DFT results

gas-phase dissociation MoO2(OiPr)⁻ → MoO(OiPr) + O⁻ by ωB97M-V//ωB97X-D3(BJ) (remark: not checked against measurements) -> dissociation energy at 0 K 6.63 eV